Formula; Space group; Method; Remark; Maximum zone-center phonon frequency (no LO-TO splitting) [cm-1]
Pt2Ag3; P42/m; SevenNet-0 (machine-learned potential); without LO-TO splitting; 159
Zn2In2O5; R3m; MACE-MPA-0 (machine-learned potential); without LO-TO splitting; 640
Fe3W2Si; No. 194; MACE-MPA-0 (machine-learned potential); without LO-TO splitting; 458
Ni3CoSc4; No. 123; PBEsol; without LO-TO splitting; 305
Zn5SSe3Te; No. 160; PBEsol; without LO-TO splitting; 317
Ti3Co2Cu; P-3m1; PBEsol; without LO-TO splitting; 287
Hg3MgSeTe3; No. 160; PBEsol; without LO-TO splitting; 254
Ag8Sc; No. 139; PBEsol; without LO-TO splitting; 207
Mg2CdN2; I4/mmm; PBEsol; without LO-TO splitting; 615
AgCaF4; No. 88; PBEsol; without LO-TO splitting; 436
AlMoHf6; No. 139; PBEsol; without LO-TO splitting; 313
TaNaOCl4; No. 12; MACE-MPA-0+D3(BJ) (machine-learned potential); without LO-TO splitting; 470
Pt2FeW; No. 139; PBEsol; without LO-TO splitting; 235
Ag2SrSbAs; No. 129; PET-MAD-S 1.6 (machine-learned potential); without LO-TO splitting; 176
AlHg2AgSe4; No. 121; PET-OMat-S (machine-learned potential); without LO-TO splitting; 323
Al4CuAg; No. 156; PBEsol; without LO-TO splitting; 324